DFT results

The etch step (*Ge)3GeH + NH3(g) → (*Ge)2GeH(NH2) + *GeH (NH3 breaking the Ge-Ge back bond) on hydrogen-terminated germanium (111) with one Ge-H bond per top-layer atom (1.25 nm² slab model) was studied in HSE06-D3(BJ)//r2SCAN+rVV10 (remark: r2SCAN+rVV10 missed its lab check on barriers), where its reaction barrier measured from the adsorbed initial state equals 2.14 eV, its transition-state energy relative to the separated reactants equals 2.00 eV, its ΔE‡_rev equals 0.74 eV and its overall Ea (max. rise from any state to a later state) equals 2.14 eV.
The reaction [S]* + Ru(EtCp)2 → EtCp* + [S]Ru(EtCp) (Ru(EtCp)2 = bis(ethylcyclopentadienyl)ruthenium) at a full inhibitor layer of benzenethiol (bound by PhSH → C6H5* + S* + ½ H2; 1.9 per nm²) on bare Ru(0001) (1.57 nm² cell, gas at 10 Pa) was studied in transition-state theory on rev-vdW-DF2//r2SCAN+rVV10 (remark: not checked against measurements; from a constrained structure, not a true saddle; with estimated vibrations), where its log10 of the first-order rate constant for reaction of the adsorbed species, in s⁻¹, at 250 °C equals -10.6.
the loss of one F atom from adsorbed Ti(NH2)F4 to the N/Ti-terminated TiN(100) surface, leaving Ti(NH2)F3* and F* was studied in harmonic transition-state theory on RPBE//rev-vdW-DF2, where its log10 of the forward rate constant in s⁻¹ at 200 °C equals -1.2, its log10 of the forward rate constant in s⁻¹ at 300 °C equals 1.3, its log10 of the forward rate constant in s⁻¹ at 400 °C equals 3.0 and its log₁₀(k_−1/s⁻¹), reverse step, per site with θ = 1 for each reacting adsorbate, T = 300 °C equals 0.8.
The reaction O-H* + MoO2Cl2 → O-MoO2Cl* + HCl at a full inhibitor layer of benzenethiol (bound by PhSH + OH* → C6H5S* + H2O; 2.7 per nm²), less one molecule per cell, on amorphous Al2O3 film surface with an areal OH density of 7.2/nm² (slab cell with a surface area of 1.11 nm²) was studied in r2SCAN+rVV10 (remark: one patch of a glass that a learned potential made; the slab has a lower form), where its H–Cl distance between the reacting atoms in the transition state equals 1.43 Å, its Mo–O distance between the reacting atoms in the transition state equals 1.96 Å, its O–H distance between the reacting atoms in the transition state equals 1.40 Å and its Mo–Cl distance between the reacting atoms in the transition state equals 2.87 Å.
Within transition-state theory on PBE0-D3(BJ), the gas-phase reaction ZnCl(NEt2) → ZnCl(NHEt) + C2H4 (remark: not checked against measurements) is found to have a base-10 logarithm of the high-pressure limiting rate constant (in s⁻¹) at 200 °C of -15.9, a base-10 logarithm of the high-pressure limiting rate constant (in s⁻¹) at 300 °C of -10.7 and a base-10 logarithm of the high-pressure limiting rate constant (in s⁻¹) at 400 °C of -7.1.
Within ωB97M-V/SMD//B3LYP-D4, the first transition state in the aqueous cleavage of the Si-N bond of Si(NH2)2(OH)-N(SiH3)2 (a cluster model of silicon nitride) by HF2⁻ (3 further explicit waters, etchant at 1 mol/L, associative path; at this point: Si-F forms) is found to have a Si-N WBO (bond to leaving group) of 0.72, an IAO charge on the central Si atom of 1.79 e, a leaving N atom charge (IAO) of -1.33 e and a Wiberg bond index of the forming Si–F bond of 0.16.
polar Pca2₁ Hf0.5Zr0.5O2 containing Gd on 6.25% of cation sites together with compensating O-site vacancies on 1.56% of O sites (Hf15Zr15Gd2O63 SQS (one configuration), (001) film strained biaxially by 0%, collective polarization reversal, o-t-o path) was studied in r2SCAN+rVV10 (remark: this method missed its lab check; real films switch at far lower fields), where its Ec (intrinsic, max. path slope, forward) equals 10.8 MV/cm and its intrinsic Ec from the steepest slope of the path (backward) equals 7.2 MV/cm.
Within optB88-vdW//rev-vdW-DF2, the reaction C2H2* → CHC* + H* on Al/Rh-terminated RhAl(110) (remark: the same calculation in rev-vdW-DF2 missed its lab check) is found to have a reaction barrier measured from the adsorbed reactant of 1.54 eV and an ETS relative to the gas-phase reactant of -0.70 eV.
The F–N complex (F_O–N_O) in rock-salt magnesium monoxide (most stable geometry for each charge state) was studied in DFT-HSE06 (remark: the pair may not be bound; not checked against measurements), where its ε(+2/+1) − Ev equals 0.61 eV, its pressure coefficient of ε(+2/+1) − EV equals -17 meV/GPa and its pressure dependence of the (+2/+1) level depth below EC, d(EC − ET)/dP equals 82 meV/GPa.
Within HSE06 on r2SCAN geometries, an O atom (bonded to 3 In and 1 Ga; 3.84 Å from the defect) at interstitial H (charge -1; as a hydroxyl; nearest metals Ga at 2.4 Å, Ga at 2.5 Å, In at 2.7 Å, In at 2.7 Å and Ga at 2.7 Å) in a-In-Ga-O (cation ratio In:Ga = 1:1) (remark: such values missed their lab check; a learned potential made the glass; metals trap two of the electrons, and in HSE06 such forms are almost never as stable as charge +1; includes a lasting rearrangement of the glass) is found to have a ¹⁷O NMR quadrupolar coupling parameter C_Q of -2.48 MHz.
Within ωB97M-V//ωB97X-D3(BJ), the Ru + H⁺ dissociation channel of gas-phase RuH⁺ (remark: not checked against measurements; a ground state's spin is unsure; an atom's spin-orbit lowering may be too small) is found to have a dissociation energy at 0 K of 7.96 eV.
Within DFT-HSE06, interstitial Mo in monoclinic HfO2 (P21/c) (charge -3, spin 1/2, about C1 symmetry, nucleus: O with 4 Hf at 2.17 to 2.28 Å and 1 Mo at 2.23 Å, 2.23 Å from the atom with the most spin) (remark: this charge is never the stable one) is found to have an a_iso(¹⁷O) of -43.2 MHz, an axial component of the ¹⁷O hyperfine tensor, (A∥ − A_iso)/2 of -3.34 MHz, a ¹⁷O quadrupolar coupling constant CQ of -1.57 MHz, a quadrupole asymmetry parameter of 0.37, an atomic spin population (Voronoi partitioning) of 0.023 electrons and a Ns↑ − Ns↓ in the atom's PAW sphere of 0.005 electrons.